Calculated properties

NiY3C4 [Immm] by r2SCAN, from the optical spectrum => plasma energy of the free electrons 2.97 eV
Hg3OI [C2/m] by r2SCAN+rVV10 => energy of formation -0.18 eV per atom
hexagonal osmium monoboride by r²SCAN => resistivity at 300 K 7.8 μΩ cm
CrBa3N3 [P63/m] by PBE => spin polarisation of the current, negative for the minority spin 0.0 %, ratio of the highest to the middle plasma frequency 5.5